Calculations on a Tc substitutional on Zr in m-ZrO2 (spin-polarized, total moment 2 μB at charge state -3 and 1 μB at charge state -4, not the lowest-energy structure but a metastable one at charge state -4) with r2SCAN (remark: one charge is never the lowest (negative U); the spin is unsure; one charge would lose its carrier to a band) yield a mass-weighted displacement ΔQ between the charge states (-3/-4) of 3.94 amu^½ Å and a largest displacement of an atom between the charge states (-3/-4) of 0.29 Å.

With r2SCAN-D4//ωB97X-D3(BJ), we obtain for an intermediate of the gas-phase ligand exchange TaH3Cp2 + AlCl3 → TaH3CpCl + AlCpCl2 (2S+1 = 1, both reactant-side and product-side bonds present) (remark: not checked against measurements) an enthalpy at 298 K relative to the separated reactants of 54.8 kJ/mol.

With LAK ΔSCF on r2SCAN geometries, we obtain for an In atom (neighbours O at 2.10, 2.20, 2.23, 2.24 and 2.41 Å; H at 1.80 Å; nearest metal Zn at 3.09 Å; 1.8 Å from the defect) at an O vacancy with one H 3.4 Å away (charge -1; as H on metal; the missing O was bonded to 3 In and 1 Ga; the metals nearest to the vacant site are Ga at 1.5 Å, Zn at 1.9 Å, Ga at 2.2 Å, Zn at 3.2 Å and Ga at 3.3 Å) in amorphous form of InGaZnO4 (remark: not checked against measurements; a learned potential made the glass; metals trap two of the electrons, and in HSE06 such forms are almost never as stable as charge +1; without the cell's charged background, about 0.2 eV higher per unit of positive charge) a core-level In 3d binding-energy shift (relative to its element's mean in the defect-free film) of -0.28 eV.

With r2SCAN, we obtain for a Ga atom (neighbours O at 1.95, 2.00, 2.09, 2.32 and 2.34 Å; H at 1.55 Å; nearest metal Ga at 3.07 Å; 1.55 Å from the defect) at interstitial H (charge -1; as H on metal; nearest metals Ga at 1.6 Å, Ga at 2.8 Å, Ga at 2.9 Å, Ga at 3.0 Å and Ga at 3.2 Å) in amorphous Ga2O3 (remark: not checked against measurements; a learned potential made the glass; usually not the lowest form at this charge; without the cell's charged background, about 0.2 eV higher per unit of positive charge; with the core hole its sign may differ) an initial-state Ga 1s binding-energy shift (relative to its element's mean in the defect-free film) of 0.10 eV and an initial-state Ga 1s binding-energy shift (relative to the same atom without the defect) of -0.82 eV.

Calculations on the etch step F2(g) → F (on a further H) + F (on a further Si), with the surface's Si-H parted, which frees HF (the first reaction of F2 near the Si-H end group's bond of (*Si)(*SiH)2SiH) on H/Si(110) at a coverage of one H on every top-layer Si atom (simulation cell of 1.25 nm²) with r2SCAN+rVV10 (remark: not checked against measurements) yield a reaction energy (from the separated reactants to the product) of -6.96 eV.

Calculations on an O atom (bonded to 1 Ga and 2 Zn at 1.83 to 1.97 Å) in amorphous indium gallium zinc oxide with an atomic ratio of In:Ga:Zn = 1:4:1 (defect-free, melt-quenched sample 8) with HSE06 on r2SCAN geometries (remark: such values missed their lab check; a learned potential made the glass; the sign means little, as η is near 1) yield a quadrupole coupling C_Q of ¹⁷O of 5.22 MHz.

Calculations on an O atom (in C3NiO3; bonded to C; one of 3 alike) of the adsorbed product of the step Ni(CO)4 → Ni(CO)3* + CO* on clean Cu(111) surface (coverage 1.14 × 10¹⁴ cm⁻²) with r2SCAN ΔSCF on r2SCAN+rVV10 geometries (remark: not checked against measurements; the product may have lower forms) yield a core-level O 1s binding-energy shift (relative to O bonded to C in gaseous Ni(CO)4, after adding the adsorbate-free surface's work function) of -3.00 eV, an initial-state part of the O 1s shift (relative to O bonded to C in gaseous Ni(CO)4, after adding the adsorbate-free surface's work function) of -0.29 eV and a final-state (screening) part of the O 1s shift (relative to O bonded to C in gaseous Ni(CO)4, after adding the adsorbate-free surface's work function) of -2.71 eV.

Calculations on the addition CrO2Cl2(g) + NH3(g) → Cr(NH2O)(OH)Cl2(g) with ωB97X-D3(BJ) yield a Hirshfeld charge on the Cr in the first reactant of 0.70 e, a H-N distance (reacting bond in the second reactant) of 1.01 Å and a H-N Mayer bond order (reacting bond in the second reactant) of 1.00.

With HISS, we obtain for an As vacancy in B3 AlAs (M_tot = 1 μ_B at q = 0, M_tot = 0 μ_B at q = -1) (remark: one charge is never the lowest (negative U); such values missed their lab check) an emission width at 0 K (hole capture at charge -1) of 0.24 eV.

Calculations on an ordered monolayer of the alkene C12H7F17 (Ge-H* + R-CH=CH2 → Ge-CH2CH2R*, R = 1H,1H,2H,2H-perfluorodecyl) on H/Ge(111) (1 ML, on-top sites) with optB88-vdW on rev-vdW-DF2 geometries (remark: not checked against measurements; a small difference, which magnifies errors) yield a reaction energy per added molecule (on going from 2.41 to 2.89 per nm², negative if favourable) of -3.2 eV and a reaction energy per added molecule (on going from 2.89 to 3.61 per nm², negative if favourable) of -2.5 eV.

With LAK on r2SCAN geometries, we obtain for AlSb (F-43m) with Ge on 6.25% of the Sb sites (1.1×10²¹ cm⁻³) (periodic array of neutral dopants, at the undoped r2SCAN+rVV10 lattice, no spin-orbit coupling) (remark: not checked against measurements) a Fermi level below the valence band edge (undoped host with as many holes in jellium) of 0.280 eV.

Calculations on an added C atom (bonded to 5 Ti at 2.08 to 2.17 Å; in the electrode's outer plane) at C on N's site (in the electrode's outer plane) in a stack of (010)-oriented monoclinic ZrO2 between two (001)-oriented TiN electrodes with O added at an areal density of 5.5 nm⁻² with r2SCAN (remark: one small model of the interface) yield a Bader charge of C (ground state) of -1.71 e.

Calculations on a Zn atom (bonded to 4 O; 3.28 Å from the defect) at an O vacancy holding two H (charge +2; as one H on metal and a hydroxyl; the missing O was bonded to 2 Ga and 2 Zn; nearest metals Ga at 1.9 Å, Zn at 1.9 Å, Ga at 2.4 Å, Zn at 2.5 Å and Zn at 3.3 Å) in non-crystalline Ga-Zn oxide of metal composition Ga:Zn = 2:1 with r2SCAN (remark: not checked against measurements; a learned potential made the glass; without the cell's charged background, about 0.2 eV higher per unit of positive charge; with the core hole its sign may differ) yield an initial-state Zn 1s binding-energy shift (relative to its element's mean in the defect-free film) of 0.05 eV and an initial-state Zn 1s binding-energy shift (relative to the same atom without the defect) of 0.02 eV.

With r2SCAN on HSE06 geometries, we obtain for a Cr substitutional on Ti in antiferrodistortive SrTiO3 (charge -1, spin 3/2, about C1 symmetry, nucleus: O with 1 Ti at 1.87 Å, 1 Cr at 1.98 Å and 3 Sr at 2.67 to 2.76 Å, 1.98 Å from the atom with the most spin, mean of 3 alike) (remark: some of the distortion may be the host's own; its structure isn't quite that of the measured centre; in a test radical the isotropic part was over 25% off the all-electron value) an isotropic ¹⁷O hyperfine coupling a of 1.34 MHz and an axial ¹⁷O hyperfine coupling b (A∥ = a + 2b) of 0.61 MHz.

Calculations on the reaction cyclo[C(CH2CO)CHCHCHCH]* → cyclo[C(CH2C)CHCHCHCH]* + O* on Ir(100) with harmonic transition-state theory on r2SCAN+rVV10//rev-vdW-DF2 (remark: the same calculation in rev-vdW-DF2 missed its lab check on barriers) yield a log10 of the forward rate constant in s⁻¹ (200 °C) of 4.0, a log10 of the forward rate constant in s⁻¹ (300 °C) of 5.5, a log10 of the forward rate constant in s⁻¹ (400 °C) of 6.6 and a log10 of the backward rate constant in s⁻¹ (300 °C, per site at unit coverages) of 4.8.

Calculations on the band of the C-O stretch of CO bonded to Ru (mixed with the C-O stretch of CO bonded to W; one mode per cell) at the reacting site after the step W(CO)6 → W(CO)5* + CO* on clean Ru(0001) surface (in-plane cell area of 1.0 nm²) with rev-vdW-DF2 (remark: not checked against measurements; the product may have lower forms) yield an infrared intensity (per cell, field normal to the surface) of 12 km/mol.

With r2SCAN+rVV10, we obtain for an O atom (in C4H10O3P; bonded to P, and to 2 Mo of the surface) of reacted BuPO3H2 (split into C4H10O3P (on Mo) and H (on O)) on Mo(110), with half a layer of O in threefold hollows (2×1) (coverage 0.55 per nm²) (remark: other products may be lower) a bond length O-P of 1.55 Å, a shortest bond length O-Mo (to the surface) of 2.16 Å, a longest bond length O-Mo (to the surface) of 2.25 Å and a height above the adsorbate-free surface's top heavy atom of 0.7 Å.

Calculations on a free-standing (010)-oriented film of polar orthorhombic HfO2 (Pmn21, 6 cation layers thick) (planes indexed using lattice constants 3.4, 5.1, 3.8 Å, after adsorption of 2 H2O on each face of the 26 Å² cell) with r2SCAN on r2SCAN+rVV10 geometries (remark: not checked against measurements; sensitive to the arrangement of H) yield a magnitude of the difference between its faces' vacuum levels of 0.01 eV.

Calculations on CdTe (space group F-43m) (tensile loading in the [221] direction, uniaxial stress state) with r2SCAN yield a true tensile stress (at 15% tensile strain) of 5.27 GPa, a true tensile stress (at 17.5% tensile strain) of 5.61 GPa, a true tensile stress (at 20% tensile strain) of 5.70 GPa, a true tensile stress (at 22.5% tensile strain) of 5.63 GPa and a true tensile stress (at 25% tensile strain) of 5.38 GPa.

With rev-vdW-DF2, we obtain for the SiH2I2* → SiH2I* + I* step on Si-terminated CoSi2(111) at a CO precoverage of 3.6 nm⁻² (in-plane cell area 1.12 nm²) (remark: this method missed its lab check on clean surfaces' barriers) an activation barrier from the adsorbed reactant of 0.40 eV, a reverse activation barrier from the separately adsorbed products of 1.11 eV and an energy of the transition state less that on the clean surface, both relative to the gas of 0.00 eV.

Calculations on a surface Ti atom (bonded to 5 Si, and to Br of the adsorbate; 0.1 Å above the adsorbate-free surface's top heavy atom) beside adsorbed atomic Br on clean C54-TiSi2(001) slab (coverage 0.64 × 10¹⁴ cm⁻²) with RPBE ΔSCF on r2SCAN+rVV10 geometries (remark: its lab check passed, but had no case like this; the thin slab distorts; the surface is metastable, as it has a lower form; includes a rearrangement of the slab; a bond of the surface opens) yield a core-level Ti 2p3/2 binding-energy shift (relative to the substrate's own line) of 0.76 eV.

Calculations on ordered Sn-for-In substitution (1 per 8 In sites) in InP (space group F-43m) (neutral In7SnP8 supercell, space group F-43m, (111)[11-2] shear, all other stress components relaxed) with RPBE yield a true shear stress (at 21% shear strain) of 2.61 GPa, a true shear stress (at 24.5% shear strain) of 2.85 GPa, a true shear stress (at 28% shear strain) of 3.04 GPa, a true shear stress (at 31.5% shear strain) of 3.19 GPa, a true shear stress (at 35% shear strain) of 3.29 GPa and a true shear stress (at 38.5% shear strain) of 3.35 GPa.

With r2SCAN+rVV10, we obtain for the reaction O-H* + O-La(OH)2* → (O)2La(OH)* + H2O (condensation; following O-H* + LaCp3 → O-La(C5H5)2* + CpH and then O-La(C5H5)2* + H2O → O-La(C5H5)(OH)* + CpH and then O-La(C5H5)(OH)* + H2O → O-La(OH)2* + CpH; the grafted La is bonded to one O and two OH of the surface) on α-Al2O3(0001) hydroxylated to 15.3 bridging OH/nm² (in-plane supercell area of 1.37 nm²) (remark: not checked against measurements) an activation barrier of 0.54 eV, a reverse barrier (from the adsorbed products) of 0.07 eV and an overall barrier (largest rise from any state to a later one, desorption included) of 1.55 eV.

With r2SCAN, we obtain for silver interstitial in amorphous ZrSiO4 (net charge +2, mean of per-cell minimum-energy sites) (remark: a learned potential made the glass) a Bader charge of Ag of 1.04 e and a net spin moment of 1 μB.